Calculated properties

monoclinic HfO$_2$ (P2$_1$/c), $\mathrm{Mn_{Hf}}$, charge 0, spin 3/2, about C1 symmetry, nucleus: Mn with 6 O at 1.84 to 2.16 Å, part of the defect and with the most spin by r2SCAN on HSE06 geometries (remark: not checked against measurements; the sign means little, as η is near 1) → ⁵⁵Mn NQCC (eQV_zz/h) 15.0 MHz
Si-I, $\mathrm{Mn_{Si}}$, charge +1, spin 1, about Td symmetry, nucleus: Mn with 4 Si at 2.48 to 2.49 Å, part of the defect and with the most spin by PBEsol on HSE06 geometries (remark: not checked against measurements; may be spin-contaminated) → ⁵⁵Mn NQCC (eQV_zz/h) 0.00 MHz
β-Si$_3$N$_4$, $\mathrm{Mn_{Si}}$, charge +1, spin 1, about Cs symmetry, nucleus: Mn with 4 N at 1.74 to 1.78 Å, part of the defect and with the most spin by PBEsol on HSE06 geometries (remark: not checked against measurements) → ⁵⁵Mn NQCC (eQV_zz/h) -23.2 MHz
B4 ZnO, $\mathrm{Mn_{Zn}}$, charge +2, spin 3/2, about Cs symmetry, nucleus: Mn with 4 O at 1.77 to 1.82 Å, part of the defect and with the most spin by DD-PBE0 on HSE06 geometries (remark: not checked against measurements) → ⁵⁵Mn NQCC (eQV_zz/h) 72.4 MHz